Simulation summary

When Sc-doped polar orthorhombic Hf₀.₇₅Zr₀.₂₅O₂ (Pca2₁) with Sc on 6.25% of cation sites and charge-compensating vacancies on 1.56% of O sites (zero stress, one Hf₂₃Zr₇Sc₂O₆₃ SQS supercell, coherent switching path through the t-phase) is calculated with HSE06 on r2SCAN+rVV10 geometries (remark: not checked against measurements), the polarisation switching barrier is 53.9 meV per formula unit. We ran HSE06 on a Si dangling bond (backed by one Ge, one O and one Si) with As in place of the Si near the interface of HfO2/SiO2 on Si0.5Ge0.5(001) strained to Si (interface 1 (upper (001) face of Si₀.₅Ge₀.₅ under SiO₂), 0.6 Å into Si₀.₅Ge₀.₅) (remark: one site in one model; this method missed its lab check) and found that its a_iso (75As, atom with the most spin, q = -1) is 13.6 MHz. We ran rev-vdW-DF2 with HSE06 band edges on Ca replacing Al in YAG (yttrium aluminum garnet) (site 16a, first shell 6 × O at 1.92 Å on average, μi = μi(elemental)) (remark: not converged with the cell's size; not checked against measurements) and found that its defect formation enthalpy with the Fermi energy at midgap is 2.08 eV and its q minimizing the formation energy E_f(q) at EF = Eg/2 above the VBM is -1 e. When a slab model of the antipolar orthorhombic Pbca Hf₀.₅Zr₀.₅O₂ (100) surface (free-standing, 6 cation layers) (indexed with a = 10.0 Å, b = 5.2 Å, c = 5.1 Å, alternating Hf/Zr layers, coverage of 2 HCl per 27 Å² surface cell on each side) is calculated with HSE06 on r2SCAN+rVV10 geometries (remark: not checked against measurements; sensitive to the arrangement of H; the k-mesh can miss a band edge), the E_vac − E_CBM(bulk) averaged over both faces is 4.03 eV. We ran binary-encounter-Bethe (BEB) theory on G0W0 levels//ωB97X-D3(BJ) on gaseous LaI2(OH) (name: hydroxodiiodolanthanum) (remark: not checked against measurements) and found that its total electron-impact ionization cross section at 70 eV is 19.0 Å², its total electron-impact ionization cross section at 100 eV is 17.6 Å², its total electron-impact ionization cross section at 200 eV is 13.0 Å², its total electron-impact ionization cross section at 500 eV is 7.28 Å² and its total electron-impact ionization cross section at 1000 eV is 4.33 Å². We ran r2SCAN on an O vacancy holding one H in amorphous In-Ga-Mg oxide (In:Ga:Mg = 1:1:1) (remark: a learned potential made the glass; not checked against measurements; the RPA puts such levels lower in energy; some of its traps are shallow in r2SCAN, and may ionise in a larger cell) and found that its standard deviation of the ε(+1/-1) transition level across defect sites is 0.27 eV and its std. dev. of ε(+1/-1) across sites, each charge state taken after any hop to lower energy is 0.24 eV. We ran RPBE on r2SCAN+rVV10 geometries on a capacitor at V = 0 (film: wurtzite Ga₀.₆₇Sc₀.₃₃N (0001), both electrodes: NiSi₂ (111) with Si termination) (8 cation planes, zigzag-chain ordering, coherently strained CaF2-structure NiSi₂, abrupt single-domain) (remark: not checked against measurements) and found that its out-of-plane electric field Ez inside the film (negative if antiparallel to P) is -0.4 MV/cm. We ran r2SCAN on HSE06 geometries on Ti replacing Al neighboring Zr replacing Al in AlN (aluminum nitride) (charge -1, spin 1/2, about Cs symmetry, nucleus: Zr with 5 N at 2.09 to 2.59 Å, part of the defect and with the most spin) (remark: hardly checked against measurements for such a metal; the ground state is unsure; the orbital term is left out, and may be large; the isotropic part lacks core polarization; in a test radical the isotropic part was over 25% off the all-electron value) and found that its b(⁹¹Zr) (axial hf coupling, A∥ = a + 2b) is 6.15 MHz.